Computed values

At the PET-OMAD-S (machine-learned potential) level, Ir4Sb4Se3S in R3 shows an energy of mixing from IrSbSe and IrSbS in the P213 structure of 7.466 meV/atom.